{"formula": "ordered TiSe1.5S0.5", "sg": "Pm", "xc": "r²SCAN+rVV10", "average net Bader charge per Ti atom [e]": 1.74, "average net Bader charge per Se atom [e]": -0.83, "average net Bader charge per S atom [e]": -0.98}
{"formula": "MgPt5Ga", "sg": "P4/mmm", "xc": "DFT (r2SCAN)", "average net Bader charge per Mg atom [e]": 1.67, "average net Bader charge per Pt atom [e]": -0.51, "average net Bader charge per Ga atom [e]": 0.86}